Computed values

According to r2SCAN+rVV10, the reaction PH3(g) → PH2* + H* (dissociative adsorption; PH2 goes to the In atom and H to the Sb atom) at two bonded surface atoms (bare In and bare Sb) on clean (110)-oriented InSb surface (cell cross-section 1.80 nm² parallel to the surface) (remark: this method missed its lab check on barriers) has an E_a (relative to the adsorbed state) of 1.49 eV, a ΔE_TS with reactants at infinite separation as reference of 0.83 eV and a reverse barrier of 1.05 eV.
At the r2SCAN-D4//ωB97X-D3(BJ) level, the gas-phase reaction Ir(CH3O)2F4 + CH3OH → Ir(CH3O)3F3 + HF (remark: the same calculation in ωB97M-V missed its lab check on transition metals' reaction enthalpies; strong spin-orbit coupling is left out) shows an enthalpy change from reactants to products at 298 K of -28.2 kJ mol⁻¹.
At the harmonic transition-state theory on RPBE//rev-vdW-DF2 level, the reaction Si(CH3)(CHCH2)* → SiCH3* + CH2CH* on Al/Cu-terminated θ-CuAl2(101) (remark: the surface itself rearranges) shows a log10(k_f/s⁻¹) at 200 °C of 7.5, a log10(k_f/s⁻¹) at 300 °C of 8.6, a log10(k_f/s⁻¹) at 400 °C of 9.3 and a log10 k_b (s⁻¹ per site, unit coverages) at 300 °C of 4.7.
At the r2SCAN ΔSCF on r2SCAN+rVV10 geometries level, a Zr atom (in C7H11NZr; bonded to N and 5 C, and to 4 O of the surface) of the adsorbed product of the step O-H* + O-Zr(C5H5)(NMe2)2* → (O)2Zr(C5H5)(NMe2)* + HNMe2 (earlier: ZrCp(NMe2)3 binds at O-H and loses NMe2 as HNMe2) on hydroxyl-covered monoclinic HfO2(-111) with OH densities of 2.3 nm⁻² (terminal) and 2.3 nm⁻² (bridging) (areal coverage of 0.76 per square nanometer) (remark: not checked against measurements; the product may have lower forms; less sure for a transition metal in a compound) shows a ΔBE Zr 3d5/2 vs. isolated ZrCp(NMe2)3 molecule (Zr bonded to 3 N and 5 C) of 0.48 eV, an initial-state part of the Zr 3d5/2 shift (relative to Zr bonded to 3 N and 5 C in gaseous ZrCp(NMe2)3) of 1.26 eV and a final-state (screening) part of the Zr 3d5/2 shift (relative to Zr bonded to 3 N and 5 C in gaseous ZrCp(NMe2)3) of -0.78 eV.
At the r2SCAN level, an interstitial silicon atom in ordered In0.25Al0.75As [P-43m, #215] (alloy with ordered site occupancies) shows a silicon Bader net charge at a total defect charge of +2 of 0.18 e, a silicon Bader net charge at a total defect charge of 0 of -0.26 e and a silicon Bader net charge at a total defect charge of -2 of -0.15 e.
At the harmonic transition-state theory on RPBE//rev-vdW-DF2 level, the breakup of surface-bound HCOOH into adsorbed HCO and OH fragments on the (110) face of molybdenum already carrying 2.7 CH2CHCH2 per square nanometer (1.12 nm² of surface per periodic cell) shows a log10(k_f/s⁻¹) at 200 °C of 9.7, a log10(k_f/s⁻¹) at 300 °C of 10.4 and a log10(k_f/s⁻¹) at 400 °C of 10.8.
At the DD-PBE0 on HSE06 geometries level, oxygen-site carbon complexed with aluminum-site calcium in corundum (alumina) (charge -1, spin 1, about C1 symmetry, nucleus: Al with 5 O at 1.87 to 2.03 Å and 1 C at 1.91 Å, 1.91 Å from the atom with the most spin) shows a quadrupole coupling constant C_Q(²⁷Al) of -13.5 MHz and a spin density integrated over the atom's Voronoi cell of 0.009 electrons.
According to a collision-limit estimate on r2SCAN-D4//PBE0-D3(BJ), the gas-phase reaction Ru(CO)4(NCMe) → Ru(CO)4 + MeCN (NCMe: acetonitrile) (remark: not checked against measurements) has a log10 k_∞ (s⁻¹), upper bound, 200 °C of 8.3, a log10 k_∞ (s⁻¹), upper bound, 300 °C of 10.0 and a log10 k_∞ (s⁻¹), upper bound, 400 °C of 11.2.
At the RPBE//rev-vdW-DF2 level, Co(CH2CHCH2)(CO)3* → Co(CH2CHCH2)(CO)2* + CO* over CoSi(100) terminated by Co and Si, H precoverage 15.4 nm⁻² (1.56 nm² of surface per periodic cell) shows an E_a,app (from the gas-phase reactant) of 1.21 eV.
At the r2SCAN+rVV10//rev-vdW-DF2 level, the reaction Mo((CH3)3CN)2(N(CH3)2)2(g) + 2 SiH2I2(g) → MoSi2(s) + 2 CH3C(CH2)CH3(g) + 2 CH3NCH2(g) + 4 H2(g) + 2 I2(g) + N2(g) (remark: this method missed its lab check, putting depositions too far uphill) shows a reaction energy from total electronic energies of 5.53 eV, a reaction free energy ΔG(T = 200 °C, p_i = 1 bar for each gas) of -0.41 eV, a reaction free energy ΔG(T = 300 °C, p_i = 1 bar for each gas) of -1.47 eV and a reaction free energy ΔG(T = 400 °C, p_i = 1 bar for each gas) of -2.53 eV.
At the optB88-vdW//rev-vdW-DF2 level, the reaction Al(CH3CH(CH2)CH3)2* → Al(CH3CH(CH2)CH3)* + CH3CH(CH2)CH3* on Al-terminated D023-ZrAl3(110) (remark: the same calculation in rev-vdW-DF2 missed its lab check; no saddle, as the path falls straight to the products; the top lies below the separated reactants or products) shows an energy barrier of the proposed pathway from the adsorbed reactant of -0.08 eV.
At the TASK level, an O vacancy close to the o-Hf0.5Zr0.5O2(100)/a-Al2O3 heterointerface (site bonded to 2 Hf and 2 Zr, 2.8 Å on the orthorhombic Hf0.5Zr0.5O2 side of interface 2) (remark: one site in one model; shallow levels aren't counted) shows a thermodynamically stable charge state at E_F = E_VBM of orthorhombic Hf0.5Zr0.5O2 of 2 e and a stable charge state (E_F at CBM of orthorhombic Hf0.5Zr0.5O2) of -2 e.